Computed values

With MACE-MPA-0+D3(BJ) (machine-learned potential), we obtain for KLiMgO2 (C2/m) an E_form of -2.16 eV/atom.
With LDA, we obtain for ZnGaNO (Pmc21) (remark: doubtful: it includes the strain energy of another functional's geometry) an E_form of -1.16 eV/atom.
Calculations on Sc2Ge3S3Te3 (R3m) with r2SCAN+rVV10 yield an E_form of -0.79 eV/atom.
Calculations on Ag3Rh3Co6Al4 (Cm) with PBEsol yield an E_form of -0.14 eV/atom.
Calculations on Ba7SrPd2Au6 (Fmm2) with r2SCAN yield an E_form of -0.75 eV/atom.
With MS-B86bl, we obtain for LiSbSe2 (I41/amd) an E_form of -0.61 eV/atom.
With PET-OMat-S (machine-learned potential), we obtain for La6PtMg2 (P-62m) an E_form of -0.29 eV/atom.
With r2SCAN, we obtain for La2PAs (P4/mmm) an E_form of -1.84 eV/atom.
With LDA, we obtain for ZrSSe (Cm) (remark: doubtful: it includes the strain energy of another functional's geometry) an E_form of -1.62 eV/atom.
Calculations on Fr2MgSe2 (Ibam) with MS-PBEl yield an E_form of -1.26 eV/atom.
Calculations on Ni2Co3RuSi4 (P2/m) with r2SCAN yield an E_form of -0.35 eV/atom.
Calculations on La2PtPd2 (Immm) with r2SCAN+rVV10 yield an E_form of -0.93 eV/atom.
Calculations on CdIn2SnAs2P2 (Fmm2) with PBEsol yield an E_form of -0.14 eV/atom.
Calculations on Zn3Cd5SeTe7 (Pmm2) with LDA (remark: doubtful: it includes the strain energy of another functional's geometry) yield an E_form of -0.28 eV/atom.
With MACE-MPA-0 (machine-learned potential), we obtain for Ti3Ru3IrPt2Sn3 (Imm2) an E_form of -0.56 eV/atom.
With PET-OMat-S (machine-learned potential), we obtain for Mn2Co3Ge (P-3m1) an E_form of -0.20 eV/atom.
Calculations on Ca3Ag2Ga (P4/mmm) with r2SCAN+SOC yield an E_form of -0.35 eV/atom.
Calculations on Hf4SSeTe6 (Pm) with r2SCAN+D3(BJ) yield an E_form of -0.99 eV/atom.
Calculations on Zr3Au2In (P4/mmm) with HSE06 (remark: doubtful: it includes the strain energy of another functional's geometry) yield an E_form of -0.45 eV/atom.
Calculations on HfGeO4 (P4/nbm) with MACE-MPA-0 (machine-learned potential) yield an E_form of -2.73 eV/atom.
With r2SCAN, we obtain for ZrIrSn (Pnma) an E_form of -0.68 eV/atom.
With BEEF-vdW, we obtain for Mg4W3TeO16 (C2) (remark: doubtful: it includes the strain energy of another functional's geometry) an E_form of -2.28 eV/atom.
With PBEsol, we obtain for TiMo2Ge6 (C222) an E_form of -0.32 eV/atom.
With MACE-MPA-0 (machine-learned potential), we obtain for AuO (C2/c) an E_form of -0.17 eV/atom.